First-principles data

compound	symmetry	system	method	remark	result
intermetallic Sc3Ni2Al4	Cmcm	-	r²SCAN	the magnetic order is undecided	net magnetic moment μ 0.03 Bohr magnetons per atom
A15 Mo3Sn	Pm-3n	-	r2SCAN+rVV10	-	shear modulus μ 115 GPa; tensile modulus 297 GPa
scandium zirconium nitride (Sc5ZrN6)	C2/m	(10-1) slab	r²SCAN	-	non-dissociative H2 adsorption energy with the r2SCAN functional -0.10 eV
Zr2AlC MAX phase	-	neutral V_Al defect, Al-rich limit	r²SCAN	-	formation enthalpy 2.41 eV
K2 O1 S3 U1	Pnma	(001) slab	r²SCAN	-	surface energy 0.30 J/m2
O4 Y2	C2/m	-	r2SCAN+rVV10	-	density 5.26 g/cm³; energy relative to competing phases -16 meV/atom; atomization energy per atom 6.64 eV atom⁻¹
zirconium nitride (Zr3N2)	R-3c	-	r2SCAN+rVV10	-	density 6.97 g/cm³; energy relative to competing phases 30 meV/atom; atomization energy per atom 7.15 eV atom⁻¹; N(EF) 0.38 per eV per atom
kyanite (Al2SiO5)	-	C_i defect	r2SCAN, against HSE06's band edges	-	donor ionization energy ΔED from the conduction band edge 4.52 eV; EA − EV 5.20 eV; deepest defect level measured from the nearest band edge 3.18 eV
intermetallic TaCo6Al5	Cmmm	-	r²SCAN	-	rms Fermi velocity 4.57 10⁵ m/s; plasma frequency ωp along a 4.65 eV; ωp (E ∥ b) 4.33 eV; plasma frequency ωp along c 1.73 eV
intermetallic Zr2ZnIn3	I41md	(116) slab	r²SCAN	on the first side of (116), N next to Zn and Zr, H to Zr	r2SCAN dissociative adsorption energy of NH3 (adjacent fragments) -1.57 eV
ordered CdTe0.5Se0.5	I-42d	(103) slab	r2SCAN+rVV10	-	surface energy 0.56 J/m2
ordered Ta0.5Nb0.5O2	P21	-	HSE06	-	net magnetic moment μ 0.00 Bohr magnetons per atom